Calculated properties

| Formula | Space group | Functional | Resistivity × MFP, worst axis [×10⁻¹⁶ Ω m²] |
|---|---|---|---|
| LuNiSn | Pnma | DFT-r2SCAN | 24.5 |
| CuSi | Pnma | DFT-r2SCAN | 62.5 |
| MnFe₂Pt₅ | Cmmm | DFT-r2SCAN | 30.1 |
| Ir₂NbGa | P4/mmm | DFT-r2SCAN | 11.0 |